DFT (r2SCAN) run on Sm-doped, O-deficient tetragonal Hf0.5Zr0.5O2 (P42/nmc) with Sm on 6.25% of cation sites and compensating vacancies on 1.56% of O sites, 0 GPa, Hf15Zr15Sm2O63 quasirandom supercell, single configuration (remark: the same calculation in r2SCAN+rVV10 missed its lab check; the tetragonal cell is distorted, and is tetragonal only on average) finished: energy difference from the polar Pca2_1 phase, E − E(Pca2_1) = 17.5 meV per formula unit
ωB97M-V/C-PCM//B3LYP-D4 run on aqueous cleavage of the Si-Si bond of SiF-Si at a corner of a ten-atom cage cut from silicon and capped with H, as on a (111) face (a cluster model of silicon) by HF, associative pathway, 3 additional explicit waters, etchant concentration 1 mol/L (remark: this method missed its lab check; the change with temperature is unreliable; a lower path may exist) finished: log10 k (Eyring, per bond, k in s⁻¹, 80 °C, 1 M etchant) = -6.0
LAK on r2SCAN geometries run on amorphous In-Ga oxide (In:Ga = 3:1), O atom (neighbours Ga at 1.93 Å (which has 5 O), In at 2.08 Å (4 O), In at 2.24 Å (6 O), In at 2.30 Å (5 O); 2.91 Å from the defect) at an O vacancy (charge +1; the missing O was bonded to 3 In; nearest metals In at 2.1 Å, In at 2.3 Å, In at 2.4 Å, In at 2.8 Å and Ga at 3.7 Å) (remark: a learned potential made the glass; it may ionize in a larger cell; this form is never the stable one in HSE06) finished: s contribution to the local spin moment in the PAW sphere = 0.007 electrons, p-orbital spin population in the atom's PAW sphere = 0.060 electrons
harmonic transition-state theory on rev-vdW-DF2 run on SiCl(CH3)3* dissociation into SiCl(CH3)2* and CH3* on Co(0001) (remark: this method missed its lab check on barriers; the path may rise further; only an estimate, as no saddle converged; further bonds break past the saddle) finished: base-10 logarithm of the forward reaction rate constant in s⁻¹ at 200 °C = 2.1, base-10 logarithm of the forward reaction rate constant in s⁻¹ at 300 °C = 3.7, base-10 logarithm of the forward reaction rate constant in s⁻¹ at 400 °C = 4.9, common logarithm of the rate constant of the back reaction in s⁻¹ per site, at 300 °C and unit coverages = -0.8, log10 of the probability of reaction per surface impingement from the gas at 300 °C = -7.7
transition-state theory on ωB97M-V//r2SCAN+rVV10 run on OH-terminated amorphous HfO2 (6.7 OH nm⁻²), tetrakis(dimethylamido)hafnium adsorbed on a full inhibitor layer of trimethoxy(propyl)silane (bound by Si(nPr)(OMe)3 + H* → SiC5H13O2* + CH4O; 2.5 per nm²), 1.19 nm² of surface per supercell (remark: not checked against measurements; one patch of a glass that a learned potential made; with estimated vibrations) finished: lg(k_des/s⁻¹), molecular desorption, T = 150 °C = 11.1, lg(k_des/s⁻¹), molecular desorption, T = 250 °C = 12.6
r2SCAN+rVV10 run on organosilicate glass (SiCOH) with CH2 as a quarter of its bridges (modelled as Si32C16O48H32), one CO2 molecule, at one cell's lowest site, centred 2.9 Å from the nearest atom of the undisturbed glass, closest contact O to H 2.66 Å (remark: not checked against measurements; the glass is a bond-switching model) finished: ΔE_sol (free gas → dissolved state, negative if exothermic) = -0.41 eV, ZPE correction to the solution energy = 0.02 eV
DD-r2SCAN run on ordered Hf0.5Zr0.5O2 (Pc, No. 7), W_{Hf}, overall spin moment 0 μB when the defect charge is +2, 1 μB when it is +1 (remark: the host also self-traps holes; such values missed their lab check) finished: emission bandwidth at 0 K for hole capture by a center of charge +1 = 0.53 eV
TASK on r2SCAN geometries run on cubic In2O3 (space group Ia-3) in which Tl replaces 3.12% of the In atoms (9.5×10²⁰ cm⁻³), periodically repeated neutral dopants, site with 6 O neighbors and point symmetry 2, r2SCAN lattice constants of the pristine host, no SOC (remark: not checked against measurements; another form is close in energy, and other methods may prefer it) finished: ratio of doped to pristine conduction band velocity where E_F would lie with one electron per dopant, corrected for the array's zone folding = 0.94, unfolded CB spectral weight at E_F assuming 1 e⁻ per dopant = 82 %, relative Tl weight in conduction-band states at the one-electron-per-dopant filling level = 15 %, projection of the pristine host conduction band onto the atom the dopant replaces, at the Fermi energy assuming one electron per dopant = 1.7 %
CCSD(T)//ωB97X-D3(BJ) run on dissociative electron capture by AsS yielding As⁻ + S in the gas phase (remark: not checked against measurements) finished: thermodynamic threshold energy at 0 K = 3.11 eV
rev-vdW-DF2 run on CH3CHO adsorbed on the Ir (211) facet finished: ΔE_ZPE,ads = 0.03 eV, net adsorbate charge (Bader partitioning of the electron density) = -0.36 e, ΔWF on adsorption, 1.09 nm² per adsorbate = -0.27 eV, upper end of the adsorbate's harmonic vibrational spectrum = 3023 cm⁻¹
r2SCAN-D4//ωB97X-D3(BJ) run on gas-phase dissociation SiMe3(tBu) → SiMe2(tBu) + CH3 (remark: not checked against measurements) finished: bond dissociation energy (BDE) at 0 K = 3.61 eV
DFT (r2SCAN) run on Cu (Fm-3m, No. 225), F at a vacancy trap site, F at a site neighboring 12 Cu finished: q_Bader(F) = -0.74 e, V_Bader(F) = 9.9 Å3